{"formula": "reaction Ru(acac)2* → Ru(acac)* + acac* on Al-terminated RuAl(100) precovered with 7.4 Al per nm²", "case": "1.61 nm² cell, acac: acetylacetonate", "xc": "harmonic transition-state theory on RPBE//rev-vdW-DF2", "remark": "the surface itself rearranges", "log10 of the reverse rate coefficient in s⁻¹ per surface site at 300 °C, for unit coverages of the reacting species": -0.2}
{"formula": "NiCl2(ads) → NiCl(ads) + Cl(ads) over Cl-precovered (7.5 per nm²) Al/Ni-terminated NiAl(110)", "case": "surface cell area 0.94 nm²", "xc": "harmonic transition-state theory on RPBE//rev-vdW-DF2", "remark": "the saddle has no imaginary mode on a rigid slab; the layer rearranges into a higher form than its reference, and a lower one may exist", "log10 of the reverse rate coefficient in s⁻¹ per surface site at 300 °C, for unit coverages of the reacting species": 2.1, "log10 of the reactive uptake coefficient at 300 °C, excluding site blocking by the layer": -2.0}
{"formula": "the reaction Si3H8* → SiH3SiH2* + SiH3* on Ni-terminated δ-Ni2Si(100) (axes b < a < c) precovered with 5.7 CO per nm²", "case": "1.05 nm² cell", "xc": "harmonic transition-state theory on optB88-vdW//rev-vdW-DF2", "remark": "the same calculation in rev-vdW-DF2 missed its lab check on clean surfaces' barriers; the layer rearranges into a higher form than its reference, and a lower one may exist; the barrier may be too high, as the path starts above the reactants' lowest state", "log10 of the reverse rate coefficient in s⁻¹ per surface site at 300 °C, for unit coverages of the reacting species": -6.8}
{"formula": "CH3CH2OH(a) → CH2CH2OH(a) + H(a) on Ru(0001) precovered with 1.3 1,5-COD/nm²", "case": "1.59 nm² cell, cod: 1,5-cyclooctadiene", "xc": "harmonic transition-state theory on RPBE//rev-vdW-DF2", "log10 of the reverse rate coefficient in s⁻¹ per surface site at 300 °C, for unit coverages of the reacting species": 7.0}
{"formula": "SiH3Cl* ⟶ SiH3* + Cl* on a 8.9 nm⁻² Cl-precovered, Si-terminated Mo3Si(110) surface", "case": "surface cell area 1.35 nm²", "xc": "harmonic transition-state theory on rev-vdW-DF2", "remark": "this method missed its lab check on clean surfaces' barriers; the layer rearranges into a higher form than its reference, and a lower one may exist; the saddle has no imaginary mode on a rigid slab; DFT didn't follow the whole path", "log10 of the reverse rate coefficient in s⁻¹ per surface site at 300 °C, for unit coverages of the reacting species": 4.0}
{"formula": "reaction RhO(EtCp)* → RhO* + (EtCp)* on Rh(211)", "xc": "harmonic transition-state theory on rev-vdW-DF2", "remark": "this method missed its lab check on barriers", "log10 of the reverse rate coefficient in s⁻¹ per surface site at 300 °C, for unit coverages of the reacting species": 9.2}
{"formula": "reaction TaCp2(NH)* → TaCp2N* + H* on N-terminated ε-TaN(10-11)", "xc": "harmonic transition-state theory on r²SCAN+rVV10//rev-vdW-DF2", "remark": "the same calculation in rev-vdW-DF2 missed its lab check on barriers; an adsorbate's ring lies on the surface, and has nearly left its metal", "log10 of the reverse rate coefficient in s⁻¹ per surface site at 300 °C, for unit coverages of the reacting species": -6.1}
{"formula": "decomposition of Si3H8* to SiH3SiH2SiH2* + H* over silicon-terminated TaSi2(10-12) with preadsorbed iodine (6.5 atoms/nm²)", "case": "surface cell area 1.53 nm²", "xc": "harmonic transition-state theory on rev-vdW-DF2", "remark": "this method missed its lab check on clean surfaces' barriers; the surface itself rearranges; an adsorbed state may be short-lived; the search may have missed a lower arrangement of the layer; the barrier may be far too high, as the top wasn't joined to the reactant; no saddle, as the path falls straight to the products; further bonds break past the saddle", "log10 of the reverse rate coefficient in s⁻¹ per surface site at 300 °C, for unit coverages of the reacting species": 5.3}
{"formula": "SiH3Cl* → SiH2Cl* + H* on Si-terminated C54-TiSi2(111) with preadsorbed C6H6 at 1.7 nm⁻²", "case": "surface cell area 1.82 nm²", "xc": "harmonic transition-state theory on optB88-vdW//rev-vdW-DF2", "remark": "the same calculation in rev-vdW-DF2 missed its lab check on clean surfaces' barriers", "log10 of the reverse rate coefficient in s⁻¹ per surface site at 300 °C, for unit coverages of the reacting species": 8.2, "log10 of the reactive uptake coefficient at 300 °C, excluding site blocking by the layer": 0.0}
{"formula": "the reaction MoCp2* → Mo(Cp)* + (Cp)* on Si-terminated hexagonal MoSi2(10-11)", "xc": "harmonic transition-state theory on r²SCAN+rVV10//rev-vdW-DF2", "remark": "the same calculation in rev-vdW-DF2 missed its lab check on barriers", "log10 of the reverse rate coefficient in s⁻¹ per surface site at 300 °C, for unit coverages of the reacting species": 1.5}
{"formula": "Si2H6* dissociation to SiH3SiH2* + H* on Cl/Mo(321) with 7.2 Cl atoms/nm²", "case": "surface cell area 1.11 nm²", "xc": "harmonic transition-state theory on RPBE//rev-vdW-DF2", "remark": "the layer rearranges into a higher form than its reference, and a lower one may exist; an adsorbate has partly split; an adsorbed state may be short-lived", "log10 of the reverse rate coefficient in s⁻¹ per surface site at 300 °C, for unit coverages of the reacting species": 2.6}
{"formula": "reaction ZrCp2Cl* + Al(CH3)3Cl* → Zr(CH3)Cp2Cl* + Al(CH3)2Cl* on Al-terminated D023-ZrAl3(110)", "xc": "harmonic transition-state theory on r²SCAN+rVV10//rev-vdW-DF2", "remark": "the same calculation in rev-vdW-DF2 missed its lab check on barriers; only an estimate, as no saddle converged", "log10 of the reverse rate coefficient in s⁻¹ per surface site at 300 °C, for unit coverages of the reacting species": 1.3}
{"formula": "dissociation of adsorbed SiH2I2 into adsorbed SiH2I and I on CH2CHCH2-precovered Co/Si-terminated CoSi(100) (3.4 CH2CHCH2/nm²)", "case": "surface cell area 1.17 nm²", "xc": "harmonic transition-state theory on RPBE//rev-vdW-DF2", "remark": "the layer rearranges into a higher form than its reference, and a lower one may exist; the barrier may be too high, as the path starts above the reactants' lowest state", "log10 of the reverse rate coefficient in s⁻¹ per surface site at 300 °C, for unit coverages of the reacting species": -0.2}
{"formula": "CH3OH* decomposition to CH2OH* + H* over Ir(111) in the presence of coadsorbed ethylcyclopentadienyl (EtCp) at 1.9 nm⁻²", "case": "surface cell area 1.61 nm²", "xc": "harmonic transition-state theory on RPBE//rev-vdW-DF2", "log10 of the reverse rate coefficient in s⁻¹ per surface site at 300 °C, for unit coverages of the reacting species": 2.9}
{"formula": "reaction Hf(cyclo[CCHCHCHCH])(Cp)* → Hf(cyclo[CCHCHCHCH])* + (Cp)* on Hf/N-terminated HfN(100)", "xc": "harmonic transition-state theory on rev-vdW-DF2", "remark": "this method missed its lab check on barriers; a lower minimum than the products' lies just after the saddle; DFT didn't follow the whole path", "log10 of the reverse rate coefficient in s⁻¹ per surface site at 300 °C, for unit coverages of the reacting species": 7.9}
{"formula": "decomposition of SiH2I2* to SiH2I* + I* over silicon-terminated CoSi2(111) with preadsorbed cobalt (5.4 atoms/nm²)", "case": "surface cell area 1.12 nm²", "xc": "harmonic transition-state theory on optB88-vdW//rev-vdW-DF2", "remark": "the same calculation in rev-vdW-DF2 missed its lab check on clean surfaces' barriers; the saddle has no imaginary mode on a rigid slab; the barrier may be too low, as DFT didn't follow the whole path; an earlier saddle may be higher", "log10 of the reverse rate coefficient in s⁻¹ per surface site at 300 °C, for unit coverages of the reacting species": 1.3, "log10 of the reactive sticking coefficient at 300 °C": 0.0}